## ZrI<sub>2</sub>, ultrathin sheet
LDA results
calculated widest gap near the Fermi level: 0.413 eV
calculated gap between filled and empty levels: 0.413 eV

## monoclinic ordered WS<sub>1.5</sub>Te<sub>0.5</sub> [#12], ultrathin sheet, 3 layers thick
HSE06+D3(BJ) results
remark: doubtful
ionization energy: 5.6 eV

## WC-type NbN, Sb dopant on a Nb site, site fraction 1/18
r2SCAN+SOC results
density of states within about 0.4 eV of the Fermi level: 0.082 states/eV per atom

## orthorhombic Ni<sub>4</sub>YCaSi<sub>4</sub> [#65], Pd dopant on a Ni site, site fraction 1/12
r2SCAN+rVV10 results
density of states within about 0.4 eV of the Fermi level: 0.588 states/eV per atom

## orthorhombic Al<sub>4</sub>AuPdY<sub>2</sub> [#38], (010) surface plane, 6.5 Å thick film
PBEsol results
surface energy: 1.6 J/m²

## monoclinic MgCaF<sub>4</sub> [#15], neutral missing Mg atom, simulation box of 24 atoms
r2SCAN results
mean outward shift of the defect site's first shell of neighbours: 0.099 Å
largest shift of a host atom: 0.482 Å

## Fe4Pt3Ni [P4/mmm]
PBEsol results
transverse speed of sound in a polycrystal: 2.782 km/s
elastic Debye temperature: 395.0 K

## 1T-VS2 [P-3m1], Fe substituting for V, 11.1% Fe
r2SCAN-L results
remark: doubtful
density of states within about 0.4 eV of the Fermi level: 0.402 states/eV per atom
spin polarisation near the Fermi level: 61.30 %
net spin moment of the cell: 5.998 μB
largest spin moment on one atom: 1.148 μB